Task: estimate the HSE06 result for Rb2C2O4 (Pbam).
Answer: calculated band gap 4.69 eV

Task: estimate the r2SCAN result for NpBi₂ (Cmmm).
Answer: volume 30.7 Å³ per atom

Task: estimate the HSE06 result for ordered Na₂Hg₀.₂₅Cd₀.₇₅Br₄ (Pm).
Answer: calculated least direct gap 3.04 eV

Q: What does r2SCAN give for Ca₃YNi₆ (Amm2)?
A: The net moment is 0.00 μB per atom.

Task: estimate the r2SCAN result for Na₃ErCl₆ (C2/m).
Answer: density 2.83 g/cm³ and energy above competing phases -1 meV/atom

Task: estimate the r2SCAN result for Nd₂O₂(CN₂) (P3̄m1).
Answer: density 5.45 g/cm³ and energy above competing phases -70 meV/atom

Task: estimate the r2SCAN+U, scaled to measurement result for Zn(BF4)F (C2/c).
Answer: energy of Mn²⁺'s emission from r2SCAN+U 2.08 eV

Q: What does PBE against the same mixture give for LiZn₂GaO₄ (Pc) (compare: mixture)?
A: The energy in PBE above the mixture of its competing phases is 2 meV per atom.